Formula  System  Functional  Remark  Result
polar orthorhombic (Pca21) Hf0.5Zr0.5O2 with La on 12.5% of the cation sites and Ta on 12.5% of the cation sites  stress-free, one quasi-random Hf12Zr12La4Ta4O64 cell  GGA-PBEsol  the polar phase is strongly distorted  one third of the trace of the static dielectric tensor at fixed strain 42.1; ε_aa(0) at fixed strain, a being the long axis 25.2; b-axis static k value at fixed strain 40.3; clamped static relative permittivity along the polar axis c 60.9
Hf₀.₅Zr₀.₅O₂ (polar orthorhombic Pca2₁) doped with Tb on 12.5% of the cation sublattice and charge-balanced by vacancies on 3.12% of O sites  σ = 0, single SQS configuration, Hf₁₄Zr₁₄Tb₄O₆₂  DFT-LDA  -  one third of the trace of the static dielectric tensor at fixed strain 24.8; ε_aa(0) at fixed strain, a being the long axis 21.0; b-axis static k value at fixed strain 25.0; clamped static relative permittivity along the polar axis c 28.3
(Y, Ta)-codoped t-Hf₀.₅Zr₀.₅O₂ (P42/nmc) with dopants on 12.5% and 12.5% of cation sites, respectively  σ = 0, single SQS configuration, Hf₁₂Zr₁₂Y₄Ta₄O₆₄  r2SCAN+rVV10  this method missed its lab check  one third of the trace of the static dielectric tensor at fixed strain 37.3; smallest principal component of the clamped static dielectric tensor 22.8; second-largest principal static permittivity at constant strain 42.0; largest principal static dielectric constant at fixed strain 47.1
tetragonal (P42/nmc) phase of HfO₂ doped with Al on 6.25% of cation sites, with 1.56% of the O sites vacant for charge compensation  on a (111) polar-phase template at +1% epitaxial strain, in its own energetically favored orientation, one Hf₃₀Al₂O₆₃ quasirandom configuration  DFT-LDA  the same calculation in r2SCAN+rVV10 missed its lab check; the tetragonal cell is distorted, and is tetragonal only on average  one third of the trace of the static dielectric tensor at fixed strain 33.6; static ε_zz at fixed strain, z along the film normal and the fourfold axis at about 55° to z 31.8; smallest principal component of the clamped static dielectric tensor 21.8; second-largest principal static permittivity at constant strain 35.4; largest principal static dielectric constant at fixed strain 43.5
monoclinic (P21/c) ZrO2 with La on 6.25% of the cation sites and Nb on 6.25% of the cation sites  clamped to the polar phase's (001) plane at -2% biaxial strain, in its own lowest orientation, one quasi-random Zr28La2Nb2O64 cell  DFT-LDA  not checked against measurements  one third of the trace of the static dielectric tensor at fixed strain 20.0; static permittivity normal to the film at fixed strain, with its long axis along the film's normal and its twofold axis in the film's plane 16.8; tr(ε_∞)/3 5.44; smallest principal component of the clamped static dielectric tensor 16.6; second-largest principal static permittivity at constant strain 21.0; largest principal static dielectric constant at fixed strain 22.4
t-Hf₀.₅Zr₀.₅O₂ (P42/nmc)  on a (001) polar-phase template at -2% epitaxial strain, in its own energetically favored orientation, one Hf₁₆Zr₁₆O₆₄ quasirandom configuration  r2SCAN+rVV10  this method missed its lab check; functionals disagree widely  one third of the trace of the static dielectric tensor at fixed strain 57.3; out-of-plane static dielectric constant at fixed strain, with the fourfold axis along the film normal 17.3; smallest principal component of the clamped static dielectric tensor 17.3; second-largest principal static permittivity at constant strain 65.3; largest principal static dielectric constant at fixed strain 89.3
t-phase (P42/nmc) ZrO₂ with Ge dopants on 6.25% of cation sites and non-charge-compensating vacancies on 1.56% of O sites  σ = 0, single SQS configuration, Zr₃₀Ge₂O₆₃  r2SCAN+rVV10  this method missed its lab check  one third of the trace of the static dielectric tensor at fixed strain 39.4; smallest principal component of the clamped static dielectric tensor 20.0; second-largest principal static permittivity at constant strain 48.7; largest principal static dielectric constant at fixed strain 49.4
tetragonal (P42/nmc) phase of Hf₀.₅Zr₀.₅O₂ doped with Y on 6.25% of cation sites, with 1.56% of the O sites vacant for charge compensation  on a (111) polar-phase template at 0% epitaxial strain, in its own energetically favored orientation, one Hf₁₅Zr₁₅Y₂O₆₃ quasirandom configuration  r2SCAN+rVV10  this method missed its lab check  one third of the trace of the static dielectric tensor at fixed strain 44.8; static ε_zz at fixed strain, z along the film normal and the fourfold axis at about 55° to z 44.9; smallest principal component of the clamped static dielectric tensor 20.3; second-largest principal static permittivity at constant strain 52.1; largest principal static dielectric constant at fixed strain 62.0
(Ba, Mo)-codoped t-HfO₂ (P42/nmc) with dopants on 6.25% and 6.25% of cation sites, respectively  σ = 0, single SQS configuration, Hf₂₈Ba₂Mo₂O₆₄  GGA-PBEsol  the same calculation in r2SCAN+rVV10 missed its lab check; the tetragonal cell is distorted, and is tetragonal only on average  one third of the trace of the static dielectric tensor at fixed strain 36.3; smallest principal component of the clamped static dielectric tensor 24.3; second-largest principal static permittivity at constant strain 37.9; largest principal static dielectric constant at fixed strain 46.6
polar orthorhombic (Pca21) HfO₂ with 12.5% Ce on the cation sites, the dopants filling adjacent cation planes in turn, normal to the a axis  σ = 0, Hf₂₈Ce₄O₆₄ supercell  DFT-LDA  -  one third of the trace of the static dielectric tensor at fixed strain 23.7; ε_aa(0) at fixed strain, a being the long axis 20.8; b-axis static k value at fixed strain 25.6; clamped static relative permittivity along the polar axis c 24.7
HfO₂ in the tetragonal P42/nmc phase with 6.25% silicon substitution on the cation sublattice  on a (001) polar-phase template at -3% epitaxial strain, in its own energetically favored orientation, one Hf₃₀Si₂O₆₄ quasirandom configuration  GGA-PBEsol  the same calculation in r2SCAN+rVV10 missed its lab check; the tetragonal cell is distorted, and is tetragonal only on average  one third of the trace of the static dielectric tensor at fixed strain 26.3; out-of-plane static dielectric constant at fixed strain, with the fourfold axis along the film normal 20.4; smallest principal component of the clamped static dielectric tensor 19.1; second-largest principal static permittivity at constant strain 25.8; largest principal static dielectric constant at fixed strain 34.0
Y-doped t-ZrO₂ (P42/nmc, 6.25% cation substitution, 1.56% of O sites vacant for charge compensation, dopants filling successive cation planes normal to the polar-phase c axis)  σ = 0, Zr₃₀Y₂O₆₃ supercell  DFT-LDA  the same calculation in r2SCAN+rVV10 missed its lab check  one third of the trace of the static dielectric tensor at fixed strain 35.3; smallest principal component of the clamped static dielectric tensor 23.4; second-largest principal static permittivity at constant strain 40.5; largest principal static dielectric constant at fixed strain 41.8
tetragonal (P42/nmc) phase of ZrO₂ doped with Ca on 3.12% of cation sites, with 1.56% of the O sites vacant for charge compensation  on a (001) polar-phase template at -1% epitaxial strain, in its own energetically favored orientation, one Zr₃₁CaO₆₃ quasirandom configuration  r2SCAN+rVV10  this method missed its lab check  one third of the trace of the static dielectric tensor at fixed strain 42.3; out-of-plane static permittivity at fixed strain, fourfold axis in plane 56.5; smallest principal component of the clamped static dielectric tensor 19.4; second-largest principal static permittivity at constant strain 49.7; largest principal static dielectric constant at fixed strain 57.9
tetragonal (P42/nmc) phase of Hf₀.₅Zr₀.₅O₂ doped with Y on 12.5% of cation sites, with 3.12% of the O sites vacant for charge compensation  on a (111) polar-phase template at -2% epitaxial strain, in its own energetically favored orientation, one Hf₁₄Zr₁₄Y₄O₆₂ quasirandom configuration  r2SCAN+rVV10  this method missed its lab check; linear only in small fields; functionals disagree widely  one third of the trace of the static dielectric tensor at fixed strain 35.8; static ε_zz at fixed strain, z along the film normal and the fourfold axis at about 55° to z 52.9; smallest principal component of the clamped static dielectric tensor 23.2; second-largest principal static permittivity at constant strain 30.6; largest principal static dielectric constant at fixed strain 53.7
Y-doped rutile TiO₂ with 2 Y replacing Ti and 1 O vacancy per 8 formula units  lowest-energy configuration found, (110) film under 0% biaxial strain, space group Imm2, ideal rutile axes with a ≤ b, single domain, 0 K, constant strain  DFT-LDA  the same calculation in r2SCAN+rVV10 missed its lab check; for one orientation of the dopants; undoped rutile TiO2 comes out much too soft  average static dielectric constant 32.5; out-of-plane static κ 13.9; static dielectric constant along a 28.9; b-axis static k value 28.9; c-axis static dielectric constant 39.6
monoclinic (P21/c) Hf0.5Zr0.5O2 with N on 6.25% of the anion sites and compensating vacancies on 3.12% of the O sites  stress-free, one quasi-random Hf16Zr16O58N4 cell  HSE  -  one third of the trace of the static dielectric tensor at fixed strain 17.9; smallest principal component of the clamped static dielectric tensor 15.8; second-largest principal static permittivity at constant strain 18.8; largest principal static dielectric constant at fixed strain 19.0
polar o-Hf₀.₅Zr₀.₅O₂ co-doped on the cation sublattice with Lu (12.5%) and Nb (12.5%)  σ = 0, single SQS configuration, Hf₁₂Zr₁₂Lu₄Nb₄O₆₄  HSE  -  one third of the trace of the static dielectric tensor at fixed strain 25.0; ε_aa(0) at fixed strain, a being the long axis 21.2; b-axis static k value at fixed strain 27.2; clamped static relative permittivity along the polar axis c 26.6
P42/nmc-phase ZrO₂ whose cation sites are 12.5% Gd and whose anion sites are 6.25% F  σ = 0, single SQS configuration, Zr₂₈Gd₄O₆₀F₄  r2SCAN+rVV10  this method missed its lab check  one third of the trace of the static dielectric tensor at fixed strain 39.4; smallest principal component of the clamped static dielectric tensor 21.4; second-largest principal static permittivity at constant strain 46.3; largest principal static dielectric constant at fixed strain 50.5
(Zn, Nb) co-doped SrTiO₃ perovskite (1 Zn and 2 Nb on Ti sites per 8 f.u.)  0 K clamped monodomain response, lowest-energy atomic arrangement found, zero-stress geometry in P1, axes a_pc ≤ b_pc ≤ c_pc  r2SCAN+rVV10 with PBEsol's Born charges and ε∞  this method missed its lab check; a very soft mode makes the permittivity uncertain along one axis; functionals give different space groups; the cell is polar, so this may be a frozen ferroelectric's response; omits the quantum motion that keeps real SrTiO3 non-polar  average static dielectric constant 398; static dielectric constant along a 474; b-axis static k value 630; c-axis static dielectric constant 95.3
monoclinic (P21/c) ZrO2 with Si on 6.25% of the cation sites  clamped to the polar phase's (001) plane at 0% biaxial strain, in its own lowest orientation, one quasi-random Zr30Si2O64 cell  r2SCAN+rVV10  not checked against measurements  one third of the trace of the static dielectric tensor at fixed strain 19.3; static permittivity normal to the film at fixed strain, with its long axis along the film's normal and its twofold axis in the film's plane 17.1; tr(ε_∞)/3 4.74; smallest principal component of the clamped static dielectric tensor 16.7; second-largest principal static permittivity at constant strain 18.6; largest principal static dielectric constant at fixed strain 22.5
m-phase HfO₂ (P21/c), uncompensated V_O site fraction 1.56%  Hf₃₂O₆₃ supercell in its lowest-energy orientation, clamped to the -2% biaxially strained (001) plane of the polar phase  r²SCAN  not checked against measurements  one third of the trace of the static dielectric tensor at fixed strain 16.9; static permittivity normal to the film at fixed strain, with its long axis along the film's normal and its twofold axis in the film's plane 14.5; tr(ε_∞)/3 4.73; smallest principal component of the clamped static dielectric tensor 14.1; second-largest principal static permittivity at constant strain 17.8; largest principal static dielectric constant at fixed strain 18.7
polar orthorhombic (Pca21) Hf0.5Zr0.5O2 with Ce on 6.25% of the cation sites  (001) film at +2% biaxial strain, one quasi-random Hf15Zr15Ce2O64 cell  GGA-PBEsol  not checked against measurements  one third of the trace of the static dielectric tensor at fixed strain 28.2; out-of-plane static relative permittivity of the film, strain-clamped 28.6; tr(ε_∞)/3 5.50; ε_aa(0) at fixed strain, a being the long axis 23.8; b-axis static k value at fixed strain 32.4; clamped static relative permittivity along the polar axis c 28.6
monoclinic (P21/c) ZrO2 with Y on 6.25% of the cation sites, Ce on 3.12% of the cation sites and compensating vacancies on 1.56% of the O sites  stress-free, one quasi-random Zr29Y2CeO63 cell  r2SCAN+rVV10  -  one third of the trace of the static dielectric tensor at fixed strain 20.2; smallest principal component of the clamped static dielectric tensor 17.1; second-largest principal static permittivity at constant strain 21.1; largest principal static dielectric constant at fixed strain 22.5
tetragonal (P42/nmc) phase of ZrO₂ doped with Yb on 12.5% of cation sites, with 3.12% of the O sites vacant for charge compensation  σ = 0, single SQS configuration, Zr₂₈Yb₄O₆₂  r2SCAN+rVV10  this method missed its lab check  one third of the trace of the static dielectric tensor at fixed strain 33.2; smallest principal component of the clamped static dielectric tensor 24.1; second-largest principal static permittivity at constant strain 37.2; largest principal static dielectric constant at fixed strain 38.3
polar orthorhombic (Pca21) Hf0.5Zr0.5O2 with Mg on 3.12% of the cation sites and compensating vacancies on 1.56% of the O sites  (111) film at +1% biaxial strain, one quasi-random Zr16Hf15MgO63 cell  r²SCAN  not checked against measurements  one third of the trace of the static dielectric tensor at fixed strain 24.8; out-of-plane static relative permittivity of the film, strain-clamped 24.1; tr(ε_∞)/3 4.80; ε_aa(0) at fixed strain, a being the long axis 20.8; b-axis static k value at fixed strain 26.7; clamped static relative permittivity along the polar axis c 26.8
Sc-doped m-Hf₀.₅Zr₀.₅O₂ (P21/c), 6.25 cat% Sc, with 1.56% compensating O vacancies  on a (111) polar-phase template at +3% epitaxial strain, in its own energetically favored orientation, one Hf₁₅Zr₁₅Sc₂O₆₃ quasirandom configuration  r2SCAN+rVV10  not checked against measurements  one third of the trace of the static dielectric tensor at fixed strain 19.6; out-of-plane static permittivity at fixed strain, long axis about 55° and twofold axis about 55° from the film normal, with the normal inside the obtuse monoclinic angle 19.5; tr(ε_∞)/3 4.80; smallest principal component of the clamped static dielectric tensor 16.4; second-largest principal static permittivity at constant strain 20.2; largest principal static dielectric constant at fixed strain 22.3
tetragonal (P42/nmc) phase of ZrO₂ doped with Sb on 18.8% of cation sites, with 4.69% of the O sites vacant for charge compensation  σ = 0, single SQS configuration, Zr₂₆Sb₆O₆₁  DFT-LDA  the same calculation in r2SCAN+rVV10 missed its lab check; the tetragonal cell is distorted, and is tetragonal only on average  one third of the trace of the static dielectric tensor at fixed strain 35.3; smallest principal component of the clamped static dielectric tensor 26.3; second-largest principal static permittivity at constant strain 36.3; largest principal static dielectric constant at fixed strain 43.3
ZrO₂ in the tetragonal P42/nmc phase with 9.38% cerium substitution on the cation sublattice  σ = 0, single SQS configuration, Zr₂₉Ce₃O₆₄  DFT-LDA  the same calculation in r2SCAN+rVV10 missed its lab check  one third of the trace of the static dielectric tensor at fixed strain 37.5; smallest principal component of the clamped static dielectric tensor 23.7; second-largest principal static permittivity at constant strain 40.9; largest principal static dielectric constant at fixed strain 48.0
monoclinic (P21/c) Hf0.5Zr0.5O2 with uncompensated vacancies on 4.69% of the O sites  stress-free, one quasi-random Hf16Zr16O61 cell  GGA-PBEsol  not checked against measurements  one third of the trace of the static dielectric tensor at fixed strain 20.1; tr(ε_∞)/3 5.99; smallest principal component of the clamped static dielectric tensor 16.4; second-largest principal static permittivity at constant strain 20.5; largest principal static dielectric constant at fixed strain 23.3
SrTiO₃/SrHfO₃ superlattice (perovskite structure, (111) orientation)  repeat unit of 3 + 1 cation layers, cell fully relaxed in P-1, pseudocubic a, b, c from shortest to longest, fixed-cell monodomain response at 0 K  r2SCAN+rVV10 with PBEsol's Born charges and ε∞  this method missed its lab check; omits the quantum motion that keeps real SrTiO3 non-polar  average static dielectric constant 186; out-of-plane ε_s 114; static dielectric constant along a 176; b-axis static k value 215; c-axis static dielectric constant 169
undoped tetragonal Hf₀.₅Zr₀.₅O₂ (P42/nmc) with charge-uncompensated vacancies on 1.56% of O sites  on a (111) polar-phase template at 0% epitaxial strain, in its own energetically favored orientation, one Hf₁₆Zr₁₆O₆₃ quasirandom configuration  GGA-PBEsol  the same calculation in r2SCAN+rVV10 missed its lab check  one third of the trace of the static dielectric tensor at fixed strain 64.5; static ε_zz at fixed strain, z along the film normal and the fourfold axis at about 55° to z 69.1; smallest principal component of the clamped static dielectric tensor 18.9; second-largest principal static permittivity at constant strain 77.1; largest principal static dielectric constant at fixed strain 97.3
tetragonal (P42/nmc) phase of HfO₂ doped with Ba on 3.12% of cation sites, with 1.56% of the O sites vacant for charge compensation  on a (111) polar-phase template at -1% epitaxial strain, in its own energetically favored orientation, one Hf₃₁BaO₆₃ quasirandom configuration  DFT-LDA  the same calculation in r2SCAN+rVV10 missed its lab check; the tetragonal cell is distorted, and is tetragonal only on average  one third of the trace of the static dielectric tensor at fixed strain 29.8; static ε_zz at fixed strain, z along the film normal and the fourfold axis at about 55° to z 32.2; smallest principal component of the clamped static dielectric tensor 25.8; second-largest principal static permittivity at constant strain 29.9; largest principal static dielectric constant at fixed strain 33.7